Computed values

DFT-r2SCAN predicts that Fe$_{3}$Al$_{2}$Ge (iron aluminum germanide) in P6$_{3}$/mmc has an average Bader volume per Fe atom of 14.1 Å3, an average Bader volume per Al atom of 9.8 Å3 and an average Bader volume per Ge atom of 16.6 Å3.